RuCo$_3$CuAl$_3$ in P4mm, neutral V$_{\mathrm{Al}}$ defect (next to 5 Al, 5 Co and 4 Ru), 32 atoms/cell by SOGGA -> electronic DOS in a window of about ±0.4 eV centered on the Fermi energy 0.821 states/eV per atom, spin polarization ratio near the Fermi energy -37.35 %, total spin moment m$_s$ of the cell 12.87 μ_B, maximum site-projected spin moment 1.696 μ_B
NbW$_3$S$_3$Se$_5$ in P3m1, P$_{\mathrm{S}}$ defect (site 1 of 3), 1 out of 9 by r²SCAN+D3(BJ) -> electronic DOS in a window of about ±0.4 eV centered on the Fermi energy 0.320 states/eV per atom
IrO$_2$ in P4$_2$/mnm, Na$_{\mathrm{Ir}}$ defect, 1 out of 8 by LAK -> electronic DOS in a window of about ±0.4 eV centered on the Fermi energy 0.506 states/eV per atom
Sc5CoZn4 in P4/mmm by r2SCAN -> electronic DOS in a window of about ±0.4 eV centered on the Fermi energy 0.667 states/eV per atom, spin polarization ratio near the Fermi energy 4.45 %, maximum site-projected spin moment 1.409 μ_B
Ti$_4$Ga$_2$AlGe$_5$ in C2 by r2SCAN -> electronic DOS in a window of about ±0.4 eV centered on the Fermi energy 0.427 states/eV per atom
Zr$_3$Nb$_4$N$_7$ in Cm, neutral V$_{\mathrm{Zr}}$ defect (site 2 of 3), 42 atoms/cell by HSE06 -> electronic DOS in a window of about ±0.4 eV centered on the Fermi energy 0.144 states/eV per atom
HfRu$_2$FeC in P2/m, Zr$_{\mathrm{Hf}}$ defect, 1 out of 6 by PBEsol -> electronic DOS in a window of about ±0.4 eV centered on the Fermi energy 0.511 states/eV per atom
Ti6Bi2N in P-3m1 by r2SCAN -> electronic DOS in a window of about ±0.4 eV centered on the Fermi energy 0.963 states/eV per atom
CaF2-type CoSi$_2$, Cr$_{\mathrm{Co}}$ defect, 1 out of 8 by PBEsol -> electronic DOS in a window of about ±0.4 eV centered on the Fermi energy 0.373 states/eV per atom
FePt$_4$PdP in P4/mmm, neutral O$_{\mathrm{i}}$ defect, 28 atoms/cell by r2SCAN (remark: not the ground state) -> electronic DOS in a window of about ±0.4 eV centered on the Fermi energy 0.494 states/eV per atom, spin polarization ratio near the Fermi energy -32.96 %, total spin moment m$_s$ of the cell 18.19 μ_B, maximum site-projected spin moment 3.603 μ_B
Y$_4$Cu$_2$ZnGa in R$\bar{3}$m, neutral V$_{\mathrm{Y}}$ defect (next to 4 Cu, 3 Ga and 1 Zn), 32 atoms/cell by HSE06 -> electronic DOS in a window of about ±0.4 eV centered on the Fermi energy 0.578 states/eV per atom
Pt$_2$Al$_3$ in P$\bar{3}$m1, Si$_{\mathrm{Pt}}$ defect, 1 out of 18 by r²SCAN-L -> electronic DOS in a window of about ±0.4 eV centered on the Fermi energy 0.175 states/eV per atom
Pd$_6$AgGa$_2$ in Fmmm by optB88-vdW -> electronic DOS in a window of about ±0.4 eV centered on the Fermi energy 0.372 states/eV per atom
TiRhCuAl in F$\bar{4}$3m, neutral Al$_{\mathrm{Ti}}$ defect, 32 atoms/cell by PBEsol -> electronic DOS in a window of about ±0.4 eV centered on the Fermi energy 0.637 states/eV per atom
YPdGa2Al4 in P4/mmm by r2SCAN -> electronic DOS in a window of about ±0.4 eV centered on the Fermi energy 0.215 states/eV per atom
MnPd14Ga in P4/mmm, neutral Pd vacancy (site 4 of 5), 32-atom cell by v2-sregTM -> electronic DOS in a window of about ±0.4 eV centered on the Fermi energy 1.141 states/eV per atom, spin polarization ratio near the Fermi energy 0.69 %, maximum site-projected spin moment 3.987 μ_B
CaCu$_4$Si$_3$ in P4/mmm by HISS -> electronic DOS in a window of about ±0.4 eV centered on the Fermi energy 0.277 states/eV per atom
Pd5AgP in P4/mmm, Pt substituting for Ag, 1 in 4 by r²SCAN+SOC -> electronic DOS in a window of about ±0.4 eV centered on the Fermi energy 0.497 states/eV per atom
RuAl$_{12}$ in Im$\bar{3}$, neutral Ru$_{\mathrm{Al}}$ defect, 26 atoms/cell by r2SCAN -> electronic DOS in a window of about ±0.4 eV centered on the Fermi energy 0.321 states/eV per atom
NbFeGe in Pnma by r²SCAN+rVV10 -> electronic DOS in a window of about ±0.4 eV centered on the Fermi energy 0.684 states/eV per atom
KReCl$_6$ in Fm$\bar{3}$m by r2SCAN -> electronic DOS in a window of about ±0.4 eV centered on the Fermi energy 0.512 states/eV per atom, spin polarization ratio near the Fermi energy 99.95 %, maximum site-projected spin moment 1.654 μ_B
Ta$_4$Al$_3$ in P6/mmm, neutral V$_{\mathrm{Ta}}$ defect (15-fold site), 28 atoms/cell by HSE06 -> electronic DOS in a window of about ±0.4 eV centered on the Fermi energy 0.533 states/eV per atom
Nb$_3$Ir in Pm$\bar{3}$n, Ga$_{\mathrm{Ir}}$ defect, Ga doping level: 12.5% by r2SCAN -> electronic DOS in a window of about ±0.4 eV centered on the Fermi energy 0.716 states/eV per atom
V4Co3Pd3 in Pm by HISS -> electronic DOS in a window of about ±0.4 eV centered on the Fermi energy 0.425 states/eV per atom, spin polarization ratio near the Fermi energy -23.01 %, maximum site-projected spin moment 1.927 μ_B
Ti4Ni2P3 in Amm2 by rev-vdW-DF2 -> electronic DOS in a window of about ±0.4 eV centered on the Fermi energy 0.590 states/eV per atom
HfNbTa$_2$C$_4$ in P$\bar{1}$ by r2SCAN -> electronic DOS in a window of about ±0.4 eV centered on the Fermi energy 0.294 states/eV per atom
NiAu4Cu2 in I4/mmm, neutral Au-on-Ni antisite, 28-atom cell by OFR2 -> electronic DOS in a window of about ±0.4 eV centered on the Fermi energy 0.416 states/eV per atom
C15 YbAl$_2$, neutral O$_{\mathrm{i}}$ defect, 24 atoms/cell by optB86b-vdW -> electronic DOS in a window of about ±0.4 eV centered on the Fermi energy 0.447 states/eV per atom
Zr4Nb2C3N3 in C2/m, neutral C vacancy (site 2 of 2), 36-atom cell by r²SCAN+rVV10 -> electronic DOS in a window of about ±0.4 eV centered on the Fermi energy 0.288 states/eV per atom
C49 HfSi$_2$ in Cmcm, Pb$_{\mathrm{Si}}$ defect (next to 4 Hf and 4 Si), Pb doping level: 25% by LDA -> electronic DOS in a window of about ±0.4 eV centered on the Fermi energy 0.306 states/eV per atom
SrCa$_5$Zn$_6$ in Cmmm by BEEF-vdW -> electronic DOS in a window of about ±0.4 eV centered on the Fermi energy 0.692 states/eV per atom
CaZn in Cmcm, neutral H interstitial, 24-atom cell by r2SCAN -> electronic DOS in a window of about ±0.4 eV centered on the Fermi energy 0.677 states/eV per atom